[DFT-HSE06] 4H-silicon carbide, carbon–silicon divacancy (remark: v_Si(-4) may not be converged; v_Si can rearrange into a lower defect): binding energy (positive if they attract) (Fermi level at the conduction band's bottom) = 2.54 eV
[DFT-HSE06] cubic Y2O3 (Ia-3), Ge on Y's site next to a vacancy of O (remark: some electrons of Ge_Y(-3) may be the host's own): binding energy (positive if they attract) (Ge_Y(-3) + v_O(0) → Ge_Y–v_O(-3)) = 1.88 eV
[DFT-HSE06] HZO (#7), magnesium incorporated on the hafnium sublattice next to scandium incorporated on the hafnium sublattice, chemically ordered alloy (remark: the host may rearrange around Mg_Hf–Sc_Hf(+1); the host may rearrange around Mg_Hf(+1); a lower state of Mg_Hf(+1) may be missing): binding energy (positive if they attract) (Mg_Hf(+1) + Sc_Hf(0) → Mg_Hf–Sc_Hf(+1)) = 1.14 eV
[PBE0] hafnia (#29), strontium incorporated on the hafnium sublattice next to tantalum incorporated on the hafnium sublattice: binding energy (positive if they attract) (Sr_Hf(-2) + Ta_Hf(+1) → Sr_Hf–Ta_Hf(-1)) = 0.53 eV, binding energy (positive if they attract) (Sr_Hf(-2) + Ta_Hf(0) → Sr_Hf–Ta_Hf(-2)) = 0.22 eV
[PBE0] beta-silicon nitride, germanium incorporated on the silicon sublattice next to phosphorus incorporated on the silicon sublattice (remark: Ge_Si–P_Si(-3) has rearranged away from the named sites; some electrons of Ge_Si–P_Si(-3) may be the host's own): binding energy (positive if they attract) (Ge_Si(-2) + P_Si(-1) → Ge_Si–P_Si(-3)) = -0.39 eV
[DFT-HSE06] α-quartz SiO2 (P3221), Mg on Si's site next to interstitial Li (remark: the host may rearrange around Mg_Si–Li_i(+2); the host may rearrange around Mg_Si(+1); a lower state of Mg_Si(+1) may be missing): binding energy (positive if they attract) (Fermi level at the valence band's top) = 0.03 eV
[DFT-HSE06] IGZO (#10), magnesium incorporated on the zinc sublattice next to an indium monovacancy, chemically ordered alloy (remark: Mg_Zn–v_In(-3) can rearrange into a lower defect; Mg_Zn–v_In can rearrange into a lower defect): binding energy (positive if they attract) (Mg_Zn(0) + v_In(-3) → Mg_Zn–v_In(-3)) = -0.04 eV
[DFT-HSE06] zircon (ZrSiO4), phosphorus incorporated on the silicon sublattice next to a silicon monovacancy (remark: P_Si–v_Si can rearrange into a lower defect; v_Si(0) can rearrange into a lower defect; the host may rearrange around v_Si(0); v_Si can rearrange into a lower defect): binding energy (positive if they attract) (between neutral defects) = 3.78 eV
[DFT-r2SCAN] magnesium oxide (#225), fluorine incorporated on the oxygen sublattice next to lithium incorporated on the magnesium sublattice: binding energy (positive if they attract) (F_O(+1) + Li_Mg(-1) → F_O–Li_Mg(0)) = 0.78 eV
[DFT-HSE06] rutile GeO2 (P42/mnm), Ga on Ge's site next to N on O's site (remark: Ga_Ge–N_O(+3) has rearranged away from the named sites; the host may rearrange around N_O(+4)): binding energy (positive if they attract) (Ga_Ge(-1) + N_O(+4) → Ga_Ge–N_O(+3)) = 2.83 eV
[PBE0] β-gallium(III) oxide, beryllium incorporated on the gallium sublattice next to nitrogen incorporated on the oxygen sublattice (remark: Be_Ga–N_O(+1) is lower with its parts further apart): binding energy (positive if they attract) (Be_Ga(-1) + N_O(+2) → Be_Ga–N_O(+1)) = 1.24 eV
[PBE0] rutile tin dioxide (#136), nitrogen incorporated on the oxygen sublattice next to antimony incorporated on the tin sublattice: binding energy (positive if they attract) (N_O(0) + Sb_Sn(+1) → N_O–Sb_Sn(+1)) = 0.09 eV, binding energy (positive if they attract) (N_O(-1) + Sb_Sn(+1) → N_O–Sb_Sn(0)) = 0.82 eV
[DFT-HSE06] zinc blende indium phosphide, tin incorporated on the indium sublattice next to a phosphorus monovacancy: binding energy (positive if they attract) (Fermi level at the valence band's top) = -0.37 eV, binding energy (positive if they attract) (Fermi level at mid-gap) = 0.20 eV, binding energy (positive if they attract) (Fermi level at the conduction band's bottom) = 0.76 eV, binding energy (positive if they attract) (between neutral defects) = 1.16 eV
[DFT-HSE06] wurtzite gallium nitride (#186), scandium incorporated on the gallium sublattice next to an interstitial hydrogen atom: binding energy (positive if they attract) (Fermi level at the valence band's top) = 0.47 eV, binding energy (positive if they attract) (Fermi level at mid-gap) = 0.47 eV, binding energy (positive if they attract) (Fermi level at the conduction band's bottom) = 0.62 eV, binding energy (positive if they attract) (between neutral defects) = 0.47 eV
[PBE0] hafnon (hafnium silicate), yttrium incorporated on the hafnium sublattice next to yttrium incorporated on the hafnium sublattice: binding energy (positive if they attract) (Y_Hf(0) + Y_Hf(0) → Y_Hf–Y_Hf(0)) = 0.35 eV, binding energy (positive if they attract) (Y_Hf(-1) + Y_Hf(0) → Y_Hf–Y_Hf(-1)) = 0.14 eV, binding energy (positive if they attract) (Y_Hf(-1) + Y_Hf(-1) → Y_Hf–Y_Hf(-2)) = -0.35 eV
[PBE0] monoclinic ZrO2 (P21/c), Si on Zr's site next to Y on Zr's site: binding energy (positive if they attract) (Si_Zr(+1) + Y_Zr(-1) → Si_Zr–Y_Zr(0)) = 0.51 eV, binding energy (positive if they attract) (Si_Zr(0) + Y_Zr(-1) → Si_Zr–Y_Zr(-1)) = 0.45 eV